Simulation summary

Within PBEsol, YAlN2 (space group I41/amd) is found to have a cell length a of 4.681 Å, a c-axis lattice parameter of 8.549 Å, a crystallographic density D_x of 5.102 g/cm3 and a mean distance to the closest neighbouring atom of 2.041 Å. Within PBE, NiPtAsI (space group P3m1) is found to have a cell length a of 3.821 Å, a c-axis lattice parameter of 6.356 Å, a crystallographic density D_x of 9.415 g/cm3, a mean distance to the closest neighbouring atom of 2.578 Å, a smallest first-neighbour distance of iodine of 2.717 Å and a first-shell I bond distance (max.) of 2.717 Å. FeCoB (space group Ima2) (-0.75% (001) biaxial strain) was studied in LDA, where its cell length a equals 4.077 Å, its b-axis length equals 4.884 Å, its c-axis lattice parameter equals 4.951 Å, its crystallographic density D_x equals 8.460 g/cm3, its mean distance to the closest neighbouring atom equals 2.078 Å and its smallest first-neighbour distance of cobalt equals 2.092 Å. Within PBE, K6TaNbSe16 (space group C2) (+1% (001) biaxial strain) is found to have a cell length a of 13.56 Å, a b-axis length of 8.679 Å, a c-axis lattice parameter of 13.30 Å, a crystallographic density D_x of 3.828 g/cm3, a mean distance to the closest neighbouring atom of 2.653 Å and a smallest first-neighbour distance of niobium of 2.665 Å. Hf2TaS3Se3 (space group P3m1) (-3.6% (0001) biaxial strain) was studied in PBE+D3(BJ), where its cell length a equals 3.442 Å, its c-axis lattice parameter equals 18.00 Å, its crystallographic density D_x equals 7.830 g/cm3, its mean distance to the closest neighbouring atom equals 2.535 Å, its smallest first-neighbour distance of selenium equals 2.604 Å and its first-shell Se bond distance (max.) equals 2.636 Å. Within PBE, LuTaO4 (space group P-4m2) (at 5 GPa) is found to have a cell length a of 3.552 Å, a c-axis lattice parameter of 5.319 Å, a crystallographic density D_x of 10.39 g/cm3, a mean distance to the closest neighbouring atom of 2.082 Å, a smallest first-neighbour distance of lutetium of 2.147 Å and a first-shell Lu bond distance (max.) of 2.147 Å. In the lab, LuTaO4 (phase not stated) at ambient pressure shows a density of 9.75 g/cm³. ordered Mg0.5Zn0.5Te (space group P3m1) was studied in PBEsol, where its cell length a equals 4.393 Å, its c-axis lattice parameter equals 7.295 Å, its crystallographic density D_x equals 4.697 g/cm3 and its mean distance to the closest neighbouring atom equals 2.667 Å. Within PBEsol, Cs2LuAgI6 (space group Fm-3m) is found to have a cell length a of 11.80 Å, a crystallographic density D_x of 5.293 g/cm3, a mean distance to the closest neighbouring atom of 3.189 Å, a smallest first-neighbour distance of lutetium of 2.940 Å and a first-shell Lu bond distance (max.) of 2.940 Å.